Computed values

We ran DFT (PBE) on AlAs4In2Sc [P3m1] and found that its directionally averaged hole effective mass (harmonic mean) is 0.209 m_e.
When AgGa [Pm-3m] (fixed IrGa cell) is calculated with DFT (r2SCAN), the N(E) within ~0.2 eV of EF is 0.308 states/eV per atom and the average Fermi velocity is 10.52 10⁵ m/s.
When PbRh [P63/mmc] is calculated with DFT (PBE), the frequency of the lowest Γ-point optical mode (negative values denote imaginary frequencies) is 98.97 cm⁻¹.
We ran DFT (PBEsol) on Nd2O7V2 [Fd-3m] and found that its lattice parameter along the a axis is 10.10 Å, its mass density is 6.469 g cm⁻³, its mean nearest-neighbour distance is 2.003 Å, its shortest Nd–neighbor distance in the first coordination shell is 2.188 Å and its distance from neodymium to the furthest atom in its first coordination sphere is 2.188 Å.
When O3SnZn [R3c] (-3.6% equibiaxial strain in (0001), other strain components zero) is calculated with PET-OMAD-S (machine-learned potential), the E_strained − E_unstrained is 44.63 meV per atom and the ⟨σ∥⟩ (tension positive) is -19.12 GPa.
When GeHfO6Sr2 [Fm-3m] is calculated with PBEsol+U, the bulk elastic modulus is 181 GPa.
When FeIn4La [Pmma] is calculated with DFT (PBE), the lattice parameter along the a axis is 8.492 Å, the lattice parameter b is 4.401 Å and the lattice constant c is 7.553 Å.
When CCo2Ta4 [Fd-3m] is calculated with DFT (PBE), the ΔEf is -0.39 eV/atom.